With DFT (PBEsol), we obtain for lutetium copper oxide (LuCu2O4) (#88) a formation energy of -1.74 eV per atom.